L12 Co3Ti (111) (Pm-3m), slab thickness = 8.2 Å by SevenNet-l3i5 (machine-learned potential) -> surface energy 1.78 J/m2
corundum-type In2O3 (R-3c), (10-11) surface, 6.9 Å film by GGA-PBEsol (remark: doubtful: it includes the strain energy of another functional's geometry) -> surface energy 0.94 J/m2
HT-clinoenstatite MgSiO3 (001), slab thickness = 7.4 Å by PET-OMat-S (machine-learned potential) -> surface energy 1.39 J/m2
orthorhombic HfGeO4 (100) (Cmmm), slab thickness = 13.0 Å by GGA-PBE (remark: doubtful: it includes the strain energy of another functional's geometry) -> surface energy 0.78 J/m2
tetragonal Ni2B (101) (I4/mcm), slab thickness = 8.0 Å by GGA-PBE (remark: doubtful: it includes the strain energy of another functional's geometry) -> surface energy 2.20 J/m2
orthorhombic RuB2 (100) (Pmmn), slab thickness = 4.3 Å by GGA-PBEsol -> surface energy 3.09 J/m2
β-Si3N4 (P63/m), (0001) surface, 5.9 Å film by SevenNet-l3i5 (machine-learned potential) -> surface energy 2.62 J/m2; vs expt.: Si3N4 (phase not stated): mean surface energy = 1.8 J/m² (powder, clean, not oxidised)
orthorhombic ordered Ge0.5Sn0.5O2 (010) (Cmmm), slab thickness = 6.6 Å by vdW-DF (remark: doubtful: it includes the strain energy of another functional's geometry) -> surface energy 0.78 J/m2